Calculated properties

| Compound | Space group | System | Theory | Remark | ²⁹Si isotropic hyperfine coupling constant [MHz] | ²⁹Si anisotropic hyperfine parameter b (with A∥ = a + 2b) [MHz] |
|---|---|---|---|---|---|---|
| 4H-carborundum | - | Sc_{Si}-Fᵢ pair, 4H polytype, charge +1, spin 1/2, on the quasi-cubic site of Si, about Cs symmetry, nucleus: Si with 4 C at 1.87 to 1.89 Å, 1.87 Å from the atom with the most spin, mean of 2 alike | DD-PBE0 on HSE06 geometries | the isotropic part lacks core polarization | 23.1 | -0.47 |
| diamond cubic Si | Fd-3m | Au on Si's site next to interstitial Fe, charge -1, spin 2, about Cs symmetry, nucleus: Si with 4 Si at 2.33 to 2.43 Å and 1 Fe at 2.41 Å, 2.41 Å from the atom with the most spin, mean of 2 alike | HSE06 hybrid DFT | the ground state is unsure; the isotropic part lacks core polarization | 4.34 | 1.36 |
| zinc-blende SiGe | F-43m | interstitial W, an ordered alloy, charge +1, spin 1/2, about C3v symmetry, nucleus: Si with 4 Ge at 2.39 to 2.41 Å, 4.6 Å from the atom with the most spin, mean of 6 alike | r²SCAN on HSE06 geometries | sensitive to the k-mesh; the isotropic part lacks core polarization | 3.11 | 0.29 |
| hafnon (hafnium(IV) silicate) | - | Fe_{Hf}, charge -1, spin 5/2, about D2d symmetry, nucleus: Si with 4 O at 1.61 to 1.64 Å, 2.99 Å from the atom with the most spin, mean of 2 alike | DD-PBE0 on HSE06 geometries | the isotropic part lacks core polarization | 1.20 | -0.52 |
| β-trisilicon tetranitride | - | Irᵢ, charge -2, spin 1/2, about C3h symmetry, nucleus: Si with 4 N at 1.71 to 1.74 Å, 3.98 Å from the atom with the most spin, mean of 6 alike | HSE06 hybrid DFT | this charge is never the stable one; the isotropic part lacks core polarization | 1.09 | -0.34 |
| alpha-quartz SiO2 | P3221 | Ga on Si's site next to interstitial Na, charge +1, spin 1/2, about C1 symmetry, nucleus: Si with 4 O at 1.60 to 1.62 Å, 3.68 Å from the atom with the most spin | PBEsol on HSE06 geometries | HSE06, which gave the structure, may spread the hole too far; the isotropic part lacks core polarization | 6.26 | -0.37 |
| zircon (ZrSiO₄) | - | La_{Zr}, charge 0, spin 1/2, about C1 symmetry, nucleus: Si with 4 O at 1.59 to 1.65 Å, 1.65 Å from the atom with the most spin | r²SCAN on HSE06 geometries | the defect's images may have set the spin's place; the isotropic part lacks core polarization | 24.0 | -0.69 |